Computed values

## FeCoNi$_{3}$ in R3m, 16 GPa
r²SCAN results
net magnetic moment μ: 1.31 μB/atom

## TaCoPtAl$_{5}$ in Pmm2
PBEsol results
remark: without LO-TO splitting
highest Γ-point phonon frequency: 404 cm^-1

## LuGa2 in P6/mmm
PET-MAD-S 1.6 (machine-learned potential) results
remark: doubtful: it relaxed to a cell whose proportions differ from the given one's by over 8%
formation energy per atom: -0.63 eV atom⁻¹

## CdO in Fm-3m, -1.5% uniaxial strain along [001]
PBEsol results
density of states within about 0.2 eV of the Fermi energy: 0.195 states/eV per atom
avg. Fermi velocity v$_{F}$: 2.274 10⁵ m/s
strain energy E$_{s}$: 1.288 meV/atom
uniaxial stress (+ tensile, − compressive): -2.178 GPa

## TiTa$_{2}$VS$_{8}$ in P2/m
r2SCAN+rVV10 results
net magnetic moment μ: 0.16 μB/atom

## Ag$_{8}$Ga in I4/mmm
PBEsol results
remark: without LO-TO splitting
highest Γ-point phonon frequency: 159 cm^-1

## Ga$_{5}$AlP$_{4}$Sb$_{2}$ in P3m1
PET-OMAD-S (machine-learned potential) results
remark: without LO-TO splitting
highest Γ-point phonon frequency: 402 cm^-1

## MnCo$_{3}$Fe$_{2}$Ni$_{2}$ in P$\bar{4}$m2, same cell size and shape as MnCo$_{3}$Pt$_{2}$Ni$_{2}$
vdW-DF-cx results
density of states within about 0.2 eV of the Fermi energy: 1.097 states/eV per atom
degree of spin polarisation around E$_{F}$: -51.68 %
largest atomic spin magnetic moment: 3.274 μ_B

## holmium polonide in I4/mmm, biaxially strained by +1% in the (001) plane
PBEsol results
remark: doubtful
largest Ho–ligand distance in the first coordination shell: 3.214 Å
strain perpendicular to the (001) plane: -0.089 %

## HfZr3Pb2As2 in P3m1
HSE06 results
calculated bandgap: 0.00 eV

## Sr$_{2}$CN$_{2}$H$_{2}$ in P$\bar{3}$m1
PBEsol results
average volume per atom: 16.5 Å³/atom

## Co$_{3}$Pd$_{2}$ in P$\bar{3}$m1
EAM (force field) results
bulk modulus K: 186 GPa